crystal	symmetry	system	theory	remark	lowest stable net charge [e]
wurtzite InN	#186	silver incorporated on the indium sublattice (Ag_{In})	r²SCAN with HSE06 band edges	a further charge may be stable; this method missed its lab check	0.00